Hf-Ag-Au-In compound HfAgAuIn (space group No. 216) by DFT-r2SCAN => C11 142 GPa, C12 129 GPa, C44 64.4 GPa
Ni2RhZn2 (space group C2/m) by DFT-r2SCAN => reflectivity for light of wavelength 450 nm 58 %, reflectivity for light of wavelength 550 nm 61 %, reflectivity for light of wavelength 633 nm 63 %, reflectivity for light of wavelength 650 nm 64 %
Cs2PdIrO6 (space group P-3m1) by DFT-r2SCAN => formation energy from the elements -1.0 eV/atom
FeF₃ (iron fluoride) (space group No. 12) by r2SCAN+U+rVV10 => electron effective mass m* 46.00 m_0
C₈H₈Cl₂N₄Pd (space group No. 2) by r2SCAN+rVV10 shifted to the HSE06 gap => long-wavelength refractive index 1.87, ion-clamped dielectric constant 3.50, RI at 589 nm 1.92, long-wavelength birefringence 0.275, optical birefringence at 589 nm 0.304, Abbe number 22
La-Ir-Ga compound La₄IrGa₃ (space group No. 25) by DFT-r2SCAN => total DOS at the Fermi energy calculated with SOC 0.94 per eV per atom
CaCl₃Cs₂F (space group No. 71) by r2SCAN+rVV10 => effective mass of holes in the a direction 2.0 m_0, hole mass along the b-axis 3.6 m_0
Ni-Cu-Al compound Ni₂CuAl (space group No. 225) by DFT-r2SCAN => Im ε_inter at ħω = 0.5 eV 27, Im ε_inter at ħω = 0.75 eV 20, Im ε_inter at ħω = 1 eV 20, Im ε_inter at ħω = 1.25 eV 20, Im ε_inter at ħω = 1.5 eV 16, Im ε_inter at ħω = 2 eV 13
Al₂Cs₂O₁₀Si₃ (space group No. 43) by DFT-r2SCAN => Al NQCC (absolute value) 1.01 MHz, highest nuclear quadrupole resonance frequency of aluminum 0.268 MHz
SrPbMnBr6 (space group P-31c) by r2SCAN+U+rVV10 => Mn–Br nearest-neighbor distance 2.70 Å, Sr–Br nearest-neighbor distance 3.02 Å, Pb–Br nearest-neighbor distance 3.03 Å
Tl3CeBr7 (space group Cm) by r2SCAN+rVV10 => avg. Bader vol. (Tl) 32.2 Å^3, avg. Bader vol. (Ce) 19.0 Å^3, avg. Bader vol. (Br) 37.3 Å^3
La-Ga-Al compound La₅Ga₅Al₂ (space group No. 12) by DFT-r2SCAN => Vzz(Al) -0.69 ×10²¹ V/m², ηQ(Al) 0.33, Al NQCC (absolute value) 2.44 MHz, highest nuclear quadrupole resonance frequency of aluminum 0.717 MHz
La₂MgS₄ (lanthanum magnesium sulfide) (space group No. 122) by r2SCAN + SOC => spin-orbit splitting energy Δ0 of the valence band 0.15 eV, magnitude of the valence-band spin splitting 0.00 meV, conduction band spin-splitting energy 1 meV
Zr4Zn3Al (space group P4/mmm) by DFT-r2SCAN => bandwidth of hyperbolic dispersion 0.00 eV, average interband contribution to Im(ε) in the 800–2500 nm range 35
B1 CdO by DFT-r2SCAN => pressure derivative of the band gap 14.3 meV/GPa, calculated hydrostatic deformation potential of the gap (dE_g/dlnV) -2.13 eV, calculated volume deformation potential of the minimum direct band gap -6.16 eV, B 149 GPa [observed: bulk modulus 148 GPa (halite, static compression)]
Cl₁₀ORb₄Ru₂ (space group No. 139) by r2SCAN+rVV10 => formation energy from the elements -1.6 eV/atom
Ba-Pt-Ag-Au compound Ba₆Pt₂AgAu (space group No. 146) by DFT-r2SCAN => formation energy from the elements -0.6 eV/atom
Sr₃Pt₂Si₂ (strontium platinum silicide) (space group No. 71) by DFT-r2SCAN => Im ε_inter at ħω = 3 eV 6.0, Im ε_inter at ħω = 5 eV 4.3
V6Cr5Ir (space group Immm), 193Ir Mössbauer spectrum by DFT-r2SCAN => Ir isomer shift relative to Ir metal 2.16 mm/s
Ac₃N₅S₂Ta₂ (space group No. 139) by DFT-r2SCAN => occupation n_2p per N atom 4.0, centre of gravity of the occupied N 2p states with respect to the top of the valence band -2.76 eV, occupation n_3p per S atom 4.5, centre of gravity of the occupied S 3p states with respect to the top of the valence band -2.39 eV
C20H20N2O6 (space group P-1) by r2SCAN+rVV10 => mean Bader charge on carbon atoms 0.37 e, mean Bader charge on hydrogen atoms 0.13 e, mean Bader charge on oxygen atoms -1.22 e, mean Bader charge on nitrogen atoms -1.34 e
Ca-La-Ag-Al compound Ca₂LaAg₂Al₇ (space group No. 166) by DFT-r2SCAN => C11 134 GPa, C12 39.7 GPa, C13 43.1 GPa, C33 144 GPa, C44 51.8 GPa, C14 -2.8 GPa
VCr2Si (space group Ama2) by DFT-r2SCAN (remark: metallic, and in good metals electrons carry most of the heat) => Pugh ratio (K/G) 1.27, longitudinal wave velocity 7.92 km s⁻¹, shear sound velocity 4.91 km s⁻¹, vm 5.41 km s⁻¹, T_Debye 709 K, theoretical minimum κL 1.9 W/m·K
AuF₂ (gold fluoride) (space group No. 64) by r2SCAN+rVV10 => G-modulus 14.7 GPa, Young modulus 40.3 GPa, Poisson ratio 0.37, ρ 8.77 g/cc, B 45.3 GPa, A^U 2.0